{"formula": "Ca3Dy2O6", "sg": "C2/m", "xc": "r2SCAN meta-GGA", "bulk modulus B0 [GPa]": 104}
{"formula": "Sr7Sn10As12", "sg": "C2/m", "xc": "r2SCAN+rVV10", "formation energy per atom [eV atom⁻¹]": -0.75}
{"formula": "FeNi2Zn", "sg": "I4/mmm", "xc": "r2SCAN meta-GGA", "mean atomic volume [Å^3/atom]": 11.4}
{"formula": "wurtzite-derived Zn3MoN4", "xc": "QSGW", "Eg^dir (QSGW) [eV]": 4.10}
{"formula": "CuMnS2", "sg": "C2/m", "xc": "r2SCAN meta-GGA", "mean atomic volume [Å^3/atom]": 15.6}
{"formula": "NaNi17CuIn36Sn5", "sg": "P1", "xc": "r2SCAN meta-GGA", "mass per unit volume [g/cm3]": 8.24, "energy relative to competing phases [meV per atom]": 25, "cohesive energy per atom [eV atom⁻¹]": 3.28, "DOS at the Fermi level [per eV per atom]": 0.21}
{"formula": "AcNi2As2(112) surface", "sg": "P4/nmm", "case": "nonmagnetic calculation", "xc": "r2SCAN meta-GGA", "vacuum work function [eV]": 3.63}
{"formula": "AgScHfSe4", "sg": "P4122", "case": "(110) surface, slab: large", "xc": "the study of adsorption in HSE06 (starting from r2SCAN's structures)", "energy of adsorption of NH3 from the Heyd–Scuseria–Ernzerhof (HSE06) functional [eV]": -1.23}